DFT results

Pm-3m lanthanum aluminate (110) grown on Fm-3m nickel disilicide (110)
functional: r2SCAN+rVV10
remark: this method missed its lab check
bulk static εr of the film material along the surface normal: 29.5
bulk high-frequency dielectric constant of the film material along the film normal: 4.48

R-3c gallium oxide (0001) grown on P4/mmm titanium aluminide (101)
functional: r2SCAN+rVV10
remark: this method missed its lab check
bulk static εr of the film material along the surface normal: 17.9
bulk high-frequency dielectric constant of the film material along the film normal: 3.95

P-3m1 lanthanum oxide (0001) grown on Fm-3m iridium(110)
functional: r2SCAN+rVV10
remark: this method missed its lab check
bulk static εr of the film material along the surface normal: 24.9
bulk high-frequency dielectric constant of the film material along the film normal: 4.42

Fd-3m lanthanum zirconate (110) grown on Fm-3m palladium(110)
functional: r2SCAN+rVV10
remark: this method missed its lab check
bulk static εr of the film material along the surface normal: 28.1
bulk high-frequency dielectric constant of the film material along the film normal: 4.48

Pca2_1 hafnium oxide (100) grown on Fm-3m hafnium nitride (100)
functional: r2SCAN+rVV10
remark: this method missed its lab check
bulk static εr of the film material along the surface normal: 18.5
bulk high-frequency dielectric constant of the film material along the film normal: 4.67

Pca2_1 hafnium oxide (100) grown on Fm-3m tantalum carbide (100)
functional: r2SCAN+rVV10
remark: this method missed its lab check
bulk static εr of the film material along the surface normal: 18.5
bulk high-frequency dielectric constant of the film material along the film normal: 4.67

Pnma strontium zirconate (010) grown on P-6m2 tungsten mononitride (10-10)
functional: r2SCAN+rVV10
remark: this method missed its lab check
bulk static εr of the film material along the surface normal: 36.0
bulk high-frequency dielectric constant of the film material along the film normal: 4.25

P4/nmm lanthanum oxybromide (001) grown on Pm-3m nickel monoaluminide (110)
functional: r2SCAN+rVV10
remark: this method missed its lab check
bulk static εr of the film material along the surface normal: 11.1
bulk high-frequency dielectric constant of the film material along the film normal: 4.27

F-43m boron nitride (110) grown on Fm-3m cobalt disilicide (110)
functional: r2SCAN+rVV10
remark: this method missed its lab check
bulk static εr of the film material along the surface normal: 6.94
bulk high-frequency dielectric constant of the film material along the film normal: 4.47

P3_121 germanium dioxide (10-10) grown on Im-3m tungsten(110)
functional: r2SCAN+rVV10
remark: this method missed its lab check
bulk static εr of the film material along the surface normal: 6.02
bulk high-frequency dielectric constant of the film material along the film normal: 2.99

Fm-3m hafnium oxide (111) (distorted by relaxation) grown on I4_1/amd dimolybdenum nitride (001)
functional: r2SCAN+rVV10
remark: this method missed its lab check
bulk static εr of the film material along the surface normal: 31.9
bulk high-frequency dielectric constant of the film material along the film normal: 4.93

P42/nmc HfO2(100), distorted by relaxation, on Fm-3m Ag(110)
functional: r2SCAN+rVV10
remark: this method missed its lab check
bulk static εr of the film material along the surface normal: 89.9
bulk high-frequency dielectric constant of the film material along the film normal: 4.92

Pnma YScO3(100) on Fm-3m Pd(110)
functional: r2SCAN+rVV10
remark: this method missed its lab check
bulk static εr of the film material along the surface normal: 20.6
bulk high-frequency dielectric constant of the film material along the film normal: 4.44

Pnma lanthanum yttrium oxide (100) grown on Pm-3m ruthenium aluminide (110)
functional: r2SCAN+rVV10
remark: this method missed its lab check
bulk static εr of the film material along the surface normal: 27.6
bulk high-frequency dielectric constant of the film material along the film normal: 4.32

P4_2/nmc zirconia(001) grown on P4/mmm titanium aluminide (110)
functional: r2SCAN+rVV10
remark: this method missed its lab check
bulk static εr of the film material along the surface normal: 18.1
bulk high-frequency dielectric constant of the film material along the film normal: 4.73

I4_1/amd zirconium silicate (100) grown on Fm-3m tantalum carbide (100)
functional: r2SCAN+rVV10
remark: this method missed its lab check
bulk static εr of the film material along the surface normal: 12.5
bulk high-frequency dielectric constant of the film material along the film normal: 3.83